Ag2SiS3 (C2/c, No. 15); r2SCAN shifted to the HSE06 gap; computed onset energy in excess of the band gap Eg 0.16 eV; energy at which direct absorption first reaches 10 per micrometre 3.53 eV; coefficient of direct absorption for 589 nm light 0.43 per μm; theoretical maximum power conversion efficiency of a 0.5 μm thick solar cell from direct absorption 15.8 %